DFT results

Within PBEsol, Mo$_{2}$BC (molybdenum borocarbide) (Cmcm, orthorhombic) is found to have a volume of 10.2 Å³ per atom.

CdZnS2 (I-42d) was studied in Stillinger-Weber (force field), where its volume equals 22.2 Å³ per atom.

Ga$_{2}$PSb (C2/m, monoclinic) was studied in r2SCAN, where its volume equals 20.1 Å³ per atom.

Ag$_{4}$Cs$_{3}$F$_{12}$K (P422, tetragonal) was studied in LDA (remark: doubtful), where its volume equals 15.9 Å³ per atom.